First-principles data

Task: estimate the TASK on r2SCAN+rVV10 geometries result for HfS2, P-3m1 phase, with 2.08% of S replaced by Br (6.2 × 10^20 cm^-3) (layered bulk, periodic dopants (q = 0), undoped r2SCAN+rVV10 cell, w/o SOC) (remark: the same calculation in HSE06 missed its lab check).
Answer: cc component of the optical mass tensor for undoped host bands rigidly filled to the same electron density 3.63 m_0 and m_opt,⊥c (undoped host, RBA, matched electron concentration) 0.504 m_0

Task: estimate the RPBE//r2SCAN+rVV10 result for the reaction W(CO)5* → W(CO)4* + CO* (further dissociation; following W(CO)6 → W(CO)5* + CO*; the grafted W is bonded to four W of the surface) on W(110) surface, no adsorbates or surface termination groups (A = 1.13 nm² per surface cell) (remark: not checked against measurements).
Answer: reaction energy, E(products) − E(reactants) 0.10 eV and ΔE_rxn, product at the best site found -0.16 eV

Task: estimate the DFT-r2SCAN result for an Pd atom inserted into amorphous W36Si14N50 (relaxed from the largest voids, site-averaged) (remark: a learned potential made the glass).
Answer: Bader charge of Pd at its equilibrium site -0.04 e, volume of the Bader basin of Pd at its resting site 19.7 Å3, Pd magnetic moment at the energy minimum 0 μB and nearest-neighbor distance of Pd in the relaxed structure 2.16 Å

Task: estimate the DD-PBE0 on HSE06 geometries result for the Ir_{Ga} defect in alpha-GaN (charge 0, spin 1, about Cs symmetry, nucleus: Ir with 4 N at 2.02 to 2.13 Å, part of the defect and with the most spin) (remark: transition-metal guests' couplings missed their lab check; the orbital term is left out, and may be large; the isotropic part lacks core polarization).
Answer: anisotropic ¹⁹³Ir hyperfine constant b (A∥ = a + 2b) -16.3 MHz

Q: What does DFT-r2SCAN give for an O atom (bonded to 2 In and 2 Zn; 2.92 Å from the defect) at an O vacancy (charge 0; the missing O was bonded to 3 Zn; nearest metals Zn at 1.5 Å, Zn at 1.7 Å, Zn at 1.7 Å, Zn at 2.9 Å and Zn at 3.2 Å) in indium zinc oxide (amorphous, 1 In per 2 Zn) (remark: not checked against measurements; a learned potential made the glass; with the core hole its sign may differ)?
A: The O 1s XPS binding energy shift (initial-state approximation) referenced to the mean of all O sites in the defect-free film is 0.15 eV and the O 1s BE shift (initial state only, same atom, defective minus pristine) is 0.09 eV.

Q: What does DFT-HSE06 give for an O vacancy plus S close to the interface between Al2O3 and the (0001) face of GaN (0.8 Å into amorphous Al2O3 from interface 1 (Ga face, (0001), of GaN)) (remark: one site in one model)?
A: The total spin magnetisation in charge state 0 is 0.00 μB, the S–Ga bond length, the shortest bond of the S atom, in charge state 0 is 2.173 Å and the IAO-based partial atomic charge on S at total charge 0 is -0.33 e.

Q: What does HSE06 on r2SCAN geometries give for an O atom (bonded to 1 In and 2 Ga; 3.15 Å from the defect) at an O vacancy holding one H (charge -1; as H on metal; the missing O was bonded to 2 In, 1 Ga and 1 Zn; nearest metals Ga at 1.9 Å, Zn at 2.1 Å, In at 2.2 Å, In at 2.4 Å and In at 3.6 Å) in amorphous indium gallium zinc oxide with an atomic ratio of In:Ga:Zn = 3:2:1 (remark: such values missed their lab check; a learned potential made the glass; it may ionize in a larger cell; metals trap two of the electrons, and in HSE06 such forms are almost never as stable as charge +1; the sign means little, as η is near 1)?
A: The nuclear quadrupole coupling constant C_Q of ¹⁷O is 4.46 MHz.

Task: estimate the DFT-PBEsol result for Ge diffusion along the coincident-site Ru(0001)/TiN(111) heterointerface (Ti-terminated TiN) (16:13 lattice match, 13.9° rotation, strains of 0.3% and 0.3% in TiN) (remark: the same calculation in r2SCAN missed its lab check; an idealized interface).
Answer: diffusion activation energy along [2-1-10], including any defect formation 3.78 eV, diffusion activation energy along [01-10], including any defect formation 3.78 eV, activation energy in the easiest direction minus the bulk value -0.97 eV and ΔQ + E_seg for the direction of lowest activation energy, with ΔQ = Qgb − Q_bulk -1.69 eV

Q: What does LAK with a full core hole on r2SCAN geometries give for an O atom (neighbours Zn at 1.88 Å (which has 3 O), Zn at 2.03 Å (4 O), Zn at 2.03 Å (5 O), In at 2.15 Å (6 O)) in indium zinc oxide (amorphous, 1 In per 5 Zn) (quenched structure 6, no defects, broadening of 1 eV, energy axis shifted so the ZnO peak matches experiment) (remark: such values missed their lab check; a learned potential made the glass)?
A: The O K-edge absorption onset at a cross section of 0.25 Mb is 531.66 eV, the center of mass of the O K-edge XAS spectrum between 528 and 548 eV is 538.81 eV, the energy of the 1st of 3 peaks in the oxygen K-edge X-ray absorption spectrum is 534.4 eV, the hν at the 2nd of 3 O K-edge absorption maxima is 538.1 eV and the oxygen K-edge NEXAFS peak position (3rd peak out of 3) is 543.2 eV.

Q: What does ωB97M-V/SMD//B3LYP-D4 with no outer waters give for aqueous-phase [Te(C4H4O6)(OH)2] (seesaw, singlet, ligand bound by 1 alcohol O and 1 carboxyl O, protonated at alcohol O and carboxyl O; ligand, in any protonation state: L-tartrate)?
A: The highest occupied MO energy is -10.374 eV, the lowest unoccupied molecular orbital (LUMO) energy (state may be diffuse) is -0.010 eV, the gas-to-solution transfer energy (continuum solvent model) is -169.0 kJ/mol and the electric dipole moment is 11.31 D.

Task: estimate the G0W0@ωB97X-D3(BJ)//ωB97X-D3(BJ) result for gaseous GeCl2Br (name: bromodichlorogermyl radical) (remark: not checked against measurements).
Answer: binding energy of occupied level 1 counted down from the HOMO, degenerate levels counted once 9.6 eV, binding energy of occupied level 2 counted down from the HOMO, degenerate levels counted once 11.3 eV, binding energy of occupied level 3 counted down from the HOMO, degenerate levels counted once 11.5 eV, binding energy of occupied level 4 counted down from the HOMO, degenerate levels counted once 12.2 eV, binding energy of occupied level 5 counted down from the HOMO, degenerate levels counted once 12.5 eV and binding energy of occupied level 6 counted down from the HOMO, degenerate levels counted once 13.0 eV

Task: estimate the rev-vdW-DF2//r2SCAN+rVV10 result for Hf(NMe2)4 adsorbed on AlN(10-10), with one NH2 on each top Al and one H on each top N (coverage 1.08 per nm², intact) (remark: not checked against measurements).
Answer: adsorption energy, negative when adsorption is favourable -0.82 eV